Calculated properties

We ran r2SCAN+D4 on As1 Bi1 Te3 (Pnma) and found that its modulus of rigidity is 10 GPa and its Young's modulus (Y) is 27 GPa.